Computed values

Al_5 on TiN(111):O, with O in all sites of the next N layer, no reaction with the surface
functional: DFT-PBEsol
remark: the same calculation in r2SCAN+rVV10 missed its lab check; a larger cell may hold a lower, longer shape; an idealized termination; the flat form isn't level
energy of the heaped or upright form less the flat-lying form: -0.23 eV

a 4-atom Ir cluster on hydroxylated α-Al2O3(0001), with 15.3 bridging OH per nm², unreacted with the surface
functional: rev-vdW-DF2
remark: the same calculation in r2SCAN+rVV10 missed its lab check; the flat form isn't level
energy of the heaped or upright form less the flat-lying form: -0.74 eV

a 2-atom Ag cluster on α-cristobalite SiO2(101) with 4.9 single silanols per nm², unreacted with the surface
functional: HSE06+D3(BJ)//r2SCAN+rVV10
remark: the same calculation in r2SCAN+rVV10 missed its lab check; the flat form isn't level
energy of the heaped or upright form less the flat-lying form: -0.02 eV

a 6-atom Zn cluster on Ru(0001), unreacted with the surface
functional: RPBE
remark: the same calculation in r2SCAN+rVV10 missed its lab check; a larger cell may hold a lower, longer shape
energy of the heaped or upright form less the flat-lying form: 0.80 eV

a 6-atom Rh cluster on bare cubic TaN(100), distorted, unreacted with the surface
functional: DFT-PBEsol
remark: the same calculation in r2SCAN+rVV10 missed its lab check; rests on an intact structure that is metastable against reacting with the surface; a soft, vacancy-free slab, unlike the real crystal
energy of the heaped or upright form less the flat-lying form: 0.22 eV

W6 cluster on defective freestanding 1L-MoS2, with 1 of every 16 top-face S atoms missing, no reaction with the surface
functional: HSE06+D3(BJ)//r2SCAN+rVV10
remark: the same calculation in r2SCAN+rVV10 missed its lab check; the flat form isn't level
energy of the heaped or upright form less the flat-lying form: -0.98 eV

magnesium cluster (n = 5) on a monolayer WSe2 support, no reaction with the surface
functional: rev-vdW-DF2
remark: the same calculation in r2SCAN+rVV10 missed its lab check
energy of the heaped or upright form less the flat-lying form: 0.27 eV